Simulation summary

When the (1 1 0) Hf2TaRu surface (space group #123) (11.3 Å thick film) is calculated with DFT-PBEsol, the specific surface energy is 2.22 J m⁻². When the (110) surface of WCrFeAl (space group F-43m) (8.3 Å film) is calculated with PET-OMat-S (machine-learned potential), the specific surface energy is 2.32 J m⁻². We ran GAM on the (1 1 0) MgGa2 surface (space group #139) (6.4 Å thick film) and found that its specific surface energy is 0.71 J m⁻². We ran r2SCAN+D3(BJ)-ATM on the (1 0 0) actinium oxybromide surface (space group #129) (4.3 Å thick film) and found that its specific surface energy is 0.60 J m⁻². We ran PET-OMAD-S (machine-learned potential) on the (1 0 1) NbRh surface (space group #123) (6.8 Å thick film) and found that its specific surface energy is 2.22 J m⁻². When the (1 0 0) CaPd2PAs surface (space group #107) (4.2 Å thick film) is calculated with WC (remark: doubtful: it includes the strain energy of another functional's geometry), the specific surface energy is 1.04 J m⁻². When the (1 0 0) Ba3Ge4 surface (space group #71) (4.2 Å thick film) is calculated with hybrid DFT (HSE06) (remark: doubtful: it includes the strain energy of another functional's geometry), the specific surface energy is 0.54 J m⁻². We ran vdW-DF-C09 on the (1 1 0) IrIn3 surface (space group #62) (13.9 Å thick film) (remark: doubtful: it includes the strain energy of another functional's geometry) and found that its specific surface energy is 1.15 J m⁻². When the (11-20) RbCoBiCl6 surface (space group #149) (13.4 Å thick film) is calculated with hybrid DFT (HSE06), the specific surface energy is 0.11 J m⁻². When the (1 0 0) SrCuGaSi2 surface (space group #119) (8.5 Å thick film) is calculated with hybrid DFT (HSE06) (remark: doubtful: it includes the strain energy of another functional's geometry), the specific surface energy is 0.82 J m⁻². We ran PET-OMat-S (machine-learned potential) on the (11-20) surface of InGa4Bi (space group P6/mmm) (11.8 Å film) and found that its specific surface energy is 0.34 J m⁻². When the (1 0 0) HgTlCl surface (space group #129) (10.9 Å thick film) is calculated with DFT-PBEsol, the specific surface energy is 0.23 J m⁻². When the (0 0 1) Hf2Ni3Cu4 surface (space group #12) (18.1 Å thick film) is calculated with hybrid DFT (HSE06) (remark: doubtful: it includes the strain energy of another functional's geometry), the specific surface energy is 1.58 J m⁻². When the (1 1 0) Ti6Ni2N surface (space group #12) (11.4 Å thick film) is calculated with DFT-PBEsol, the specific surface energy is 2.46 J m⁻². We ran DFT (r2SCAN) on the (1 0 0) Mg5Zn4 surface (space group #139) (17.5 Å thick film) and found that its specific surface energy is 0.80 J m⁻². When the (10-10) surface of AuCu (space group R-3m) (12.2 Å film) is calculated with hybrid DFT (HSE06) (remark: doubtful: it includes the strain energy of another functional's geometry), the specific surface energy is 1.09 J m⁻². We ran DFT (r2SCAN) on the (0 0 1) Ta2Pt4Ni3 surface (space group #12) (22.6 Å thick film) and found that its specific surface energy is 2.56 J m⁻². We ran DFT-PBEsol on the (111) surface of Ir3Rh (space group Pm-3m) (17.6 Å film) and found that its specific surface energy is 2.63 J m⁻². We ran DFT-PBEsol on the (1 1 0) Sc4TiN5 surface (space group #139) (8.8 Å thick film) and found that its specific surface energy is 1.31 J m⁻². We ran LDA+SOC on the (1 0 0) Co2PtNi surface (space group #139) (3.6 Å thick film) (remark: doubtful: it includes the strain energy of another functional's geometry) and found that its specific surface energy is 2.79 J m⁻². When the (1 0 0) CoPt2Ni4 surface (space group #12) (8.4 Å thick film) is calculated with DFT-PBEsol, the specific surface energy is 2.39 J m⁻². We ran DFT-PBEsol on the (10-10) BaIrGa2 surface (space group #194) (11.1 Å thick film) and found that its specific surface energy is 1.05 J m⁻². When the (11-20) CaRu2O6 surface (space group #162) (5.2 Å thick film) is calculated with DFT-PBEsol, the specific surface energy is 0.79 J m⁻². We ran DFT (r2SCAN) on the (1 1 0) MoPt3 surface (space group #47) (6.8 Å thick film) and found that its specific surface energy is 1.96 J m⁻². We ran DFT-PBEsol on the (0 1 0) Mg3Au2Zn4 surface (space group #12) (8.5 Å thick film) and found that its specific surface energy is 1.07 J m⁻². We ran r2SCAN+SOC on the (11-20) TaMoN2 surface (space group #187) (7.2 Å thick film) and found that its specific surface energy is 2.72 J m⁻². When the (11-20) NbPtCu surface (space group #187) (6.5 Å thick film) is calculated with DFT-PBEsol, the specific surface energy is 2.51 J m⁻². When the (0001) Ru4Rh3 surface (space group #176) (4.3 Å thick film) is calculated with HSE12 (remark: doubtful: it includes the strain energy of another functional's geometry), the specific surface energy is 2.57 J m⁻². We ran DFT (r2SCAN) on the (0 1 0) Ca6Pd5Ag surface (space group #65) (7.4 Å thick film) and found that its specific surface energy is 0.81 J m⁻². When the (010) surface of Y3Au4Ga2 (space group C2/m) (4.5 Å film) is calculated with hybrid DFT (HSE06) (remark: doubtful: it includes the strain energy of another functional's geometry), the specific surface energy is 1.23 J m⁻². When the (1 0 0) MgTl2SiSe4 surface (space group #121) (11.9 Å thick film) is calculated with DFT (r2SCAN), the specific surface energy is 0.20 J m⁻². When the (100) surface of In6P5As (space group C2) (6.3 Å film) is calculated with DFT (LDA) (remark: doubtful: it includes the strain energy of another functional's geometry), the specific surface energy is 0.81 J m⁻².